{"compound": "SnBi2S2Te2", "space_group": "R3m", "method": "DFT (LDA)", "formation energy per atom [eV/atom]": -0.32}
{"compound": "orthorhombic V₄MnOs₅", "space_group": "#38", "method": "RPA@r2SCAN", "formation energy per atom [eV/atom]": -0.11}
{"compound": "tetragonal Ca₂PtSe", "space_group": "#123", "method": "DFT-PBEsol", "formation energy per atom [eV/atom]": -1.24}
{"compound": "triclinic SnGe₂S₅Te", "space_group": "#1", "method": "r2SCAN+SOC", "remark": "doubtful: it includes the strain energy of another functional's geometry", "formation energy per atom [eV/atom]": -0.25}
{"compound": "orthorhombic Pb₃Ge₅", "space_group": "#38", "method": "DFT-PBEsol", "formation energy per atom [eV/atom]": 0.26}
{"compound": "monoclinic NbWTe₄", "space_group": "#8", "method": "r2SCAN+rVV10", "formation energy per atom [eV/atom]": -0.31}
{"compound": "hexagonal HfWCS", "space_group": "#187", "method": "vdW-DF2", "formation energy per atom [eV/atom]": -0.63}
{"compound": "monoclinic Cu₄SiGeTe₆", "space_group": "#8", "method": "DFT-r2SCAN", "formation energy per atom [eV/atom]": -0.11}